Computed values

Within PBEsol, Cu1 Ir1 Pt1 (C2/m) is found to have a mean interatomic distance between iridium and its 12 nearest neighbouring atoms of 2.684 Å.